## cubic Mo in Im$\bar{3}$m, C at an interstitial site (C$_{\mathrm{i}}$), 108-site supercell
r²SCAN results
max. elastic dipole eigenvalue P$_{max}$: 27.2 eV